Simulation summary

Calculations on silver magnesium tin selenide (Ag2MgSnSe4) in I-42m with r²SCAN+rVV10 yield a mean electron mass of 0.12 electron masses.
Calculations on Al2CO in P-4m2 with r2SCAN yield a mean electron mass of 0.29 electron masses.
With r2SCAN, we obtain for Ba2ScNbS6 in R-3m a mean electron mass of 0.30 electron masses.
With r²SCAN+rVV10, we obtain for NaAgSn2Br6 in R3 a mean electron mass of 0.92 electron masses.
With r²SCAN+rVV10, we obtain for Pb2Bi2Te4S in P-3m1 a mean electron mass of 0.18 electron masses.
With r²SCAN+rVV10, we obtain for sodium indium tin bromide (NaInSn2Br8) in P2/m a mean electron mass of 1.50 electron masses.
With r²SCAN+rVV10, we obtain for potassium actinium bismuth sulfide (K3AcBi2S6) in C2/m a mean electron mass of 0.92 electron masses.
Calculations on barium gallium uranium bromide (BaGa2UBr8) in P2/m with r²SCAN+U yield a mean electron mass of 20.00 electron masses.